crystal & space group & system & functional & remark & result & expt. \\
\hline
intermetallic TaTiMo2Al12 & Fmmm & Ga dopant on an Al site (Ga_Al) (next to 8 Al and 4 Mo), 1 in every 24 substituted & DFT-r2SCAN & - & lattice constant a 7.596 angstrom; lattice parameter b 7.607 angstrom; lattice parameter c 16.82 angstrom; ⟨d_NN⟩ (dopant site, 12-fold coordination) 2.787 angstrom; ΔV/V (per-atom volumes) 0.035 % & - \\
BiSb3Se4Te2 & - & 2D slab & DFT-HSE06 & - & calculated maximum gap around the Fermi energy 1.302 eV; calculated energy separation between the highest filled and lowest empty states 1.302 eV & - \\
NaLi2LaP2 (sodium lithium lanthanum phosphide) & P-3m1 & (10-10) slab, t_film = 11.1 Å & r2SCAN+SOC & - & electron affinity (EA) 3.09 eV & - \\
intermetallic BaIr2In5 & Immm & (100) slab, t_film = 6.5 Å & DFT-r2SCAN & - & workfunction 3.77 eV & - \\
Hf2C (hafnium carbide) & Fd-3m & (110) slab, t_film = 8.1 Å & MS-PBEl & - & density of states N(E) averaged over approximately E_F ± 0.2 eV 0.899 states/eV per atom & - \\
BaSiSe3 & C2/m & As dopant on a Se site (As_Se) (3-fold site), x_As = 8.33% & DFT-PBEsol & - & net spin magnetization integrated over the cell 1 μB; maximum spin magnetic moment on a single atom 0.292 μB & - \\
Au8Sn & I4/mmm & - & BEEF-vdW & doubtful & density of states N(E) averaged over approximately E_F ± 0.2 eV 0.292 states/eV per atom & - \\
BaCuSnSb (barium copper tin antimonide) & Cmcm & (100) slab, t_film = 11.8 Å & r2SCAN+rVV10 & - & workfunction 3.42 eV & - \\
Mg3V2O8 & Cmce & Na substituting for Mg (site 2 of 2), 1 in 6 & HISS & - & calculated maximum gap around the Fermi energy 4.492 eV; calculated energy separation between the highest filled and lowest empty states 0.106 eV; net spin magnetization integrated over the cell 1 μB; maximum spin magnetic moment on a single atom 0.356 μB & undoped Mg3V2O8 (Cmce): optical gap 3.85 eV (fundamental absorption boundary, optical absorption) \\
ZnInAsTe & R3m & - & DFT-PBEsol & - & mean atomic volume 28.1 Å^3/atom & - \\
CaO2 (calcium oxide) & - & film, in (001) orientation,, t ≈ 14 Å, outermost Ca atoms replaced with Ba & HISS & - & ionisation energy 2.66 eV & - \\
Sc2GeSe4 & R3m & neutral Se-site vacancy (V_Se) (site 1 of 4), 28-atom supercell & r2SCAN+rVV10 & - & calculated maximum gap around the Fermi energy 0.674 eV; calculated energy separation between the highest filled and lowest empty states 0.000 eV & - \\
Ti4SnSiN2 & P-6m2 & neutral Sn antisite on the Ti site (Sn_Ti) (site 2 of 2), 32 atoms per supercell, pure elements as reference & optPBE-vdW & doubtful: it includes the strain energy of another functional's geometry & defect formation energy 5.58 eV & - \\
Ga6NP5 & P3m1 & neutral P-site vacancy (V_P) (site 5 of 5), 48-atom supercell & DFT-HSE06 & - & maximum spin magnetic moment on a single atom 0.077 μB & - \\
intermetallic Sc3RhAl3Sn2 & P-62m & (10-10) slab, t_film = 6.0 Å & DFT-r2SCAN & - & density of states N(E) averaged over approximately E_F ± 0.2 eV 0.588 states/eV per atom & - \\
Ni3Ge2 (nickel germanide) & R-3m & (10-11) slab, t_film = 8.3 Å & HISS & doubtful: it includes the strain energy of another functional's geometry & specific surface energy 1.61 J/m² & - \\
intermetallic PtPd2Cu & Cmcm & - & EAM (force field) & without LO-TO splitting & highest phonon wavenumber at q = 0 (without LO–TO splitting) 226 1/cm & - \\
geikielite (MgTiO3) & R-3 & (10-11) surface, 16.7 Å film & HISS & - & calculated smallest valence-to-conduction band gap at the same k-point 5.966 eV & bulk MgTiO3 (R-3): band gap 3.7 eV (298 K) \\
intermetallic LaPd2Ga & P63/mmc & - & PET-MAD-S 1.6 (machine-learned potential) & - & isotropic shear modulus μ (Hill approximation) 29.18 GPa; VRH-averaged elastic modulus E 79.27 GPa; elastic modulus C11 152.7 GPa; elastic modulus C12 85.98 GPa; elastic modulus C13 65.18 GPa; elastic modulus C33 115.5 GPa & - \\
BaAlSnH (barium aluminum tin hydride) & P3m1 & (11-20) slab, t_film = 6.9 Å & vdW-DF-cx & - & electron affinity (EA) 3.82 eV & - \\
LaSc3O6 (lanthanum scandium oxide) & R3 & neutral Sc-site vacancy (V_Sc) (site 1 of 3), 40 atoms per supercell, pure elements as reference & DFT-r2SCAN & - & defect formation energy 13.90 eV & - \\
Cu2Bi2O2SSe & P4mm & 2D slab, layer count 1 & r2SCAN+rVV10 & - & E_f -0.56 eV/atom & - \\
intermetallic HfCuAl5 & P4/mmm & Zn dopant on a Cu site (Zn_Cu), 1 in every 4 substituted & HSEsol & - & density of states N(E) averaged over approximately E_F ± 0.4 eV 0.349 states/eV per atom & - \\
intermetallic TaNbNi2Al4 & Cm & Zr dopant on a Ta site (Zr_Ta), 1 in every 4 substituted & DFT-HSE06 & - & substitution energy -1.29 eV & - \\